DFT results

According to GGA-PBE, B6PSb5 (space group P3m1) has a hole effective mass (harmonic mean over directions) of 0.225 m_e. According to r²SCAN, Mg4GeSnO8 (space group P2/m) (on the lattice of Mg4HfSnO8) has a hole effective mass (harmonic mean over directions) of 1.801 m_e. At the GGA-PBEsol level, KLaZr2O6 (space group Pmm2) (remark: doubtful) shows a hole effective mass (harmonic mean over directions) of 2.056 m_e. According to GGA-PBEsol, AlPb2TaO6 (space group Pmm2) (on the lattice of ScPb2TaO6) (remark: doubtful) has a hole effective mass (harmonic mean over directions) of 0.650 m_e. At the GGA-PBEsol level, monoclinic WO3 (space group P21/c) (+2% biaxial strain in the (001) plane) (remark: doubtful) shows a hole effective mass (harmonic mean over directions) of 1.813 m_e. At the GGA-PBEsol level, KNaTaNbO6 (space group Pmmm) (-2.4% biaxial strain in the (100) plane, other dimensions held) (remark: doubtful) shows a hole effective mass (harmonic mean over directions) of 1.481 m_e. According to GGA-PBE, ordered Ge0.5Si0.5O2 (space group Pmn21) (+1.6% biaxial strain in the (001) plane) has a hole effective mass (harmonic mean over directions) of 1.404 m_e. According to DFT-LDA, Li2GeMoO6 (space group R-3) has a hole effective mass (harmonic mean over directions) of 1.914 m_e.